Simulation summary

Crystal, Case, Functional, Result
m-zirconia, "H_i–Nb_Zr center, charge +1, C1 symmetry", RPBE at r2SCAN's lattice, d(H–O) at the defect 0.985 angstrom; H...O separation between the hydrogen of the defect and the closest acceptor it points towards 1.952 angstrom
α-tin monoxide, "H_i–Na_Sn center, charge 0, C1 symmetry", HSE06 at r2SCAN's lattice, d(H–O) at the defect 0.977 angstrom; mean Na–O distance (defect Na to 3 O neighbours) 2.271 angstrom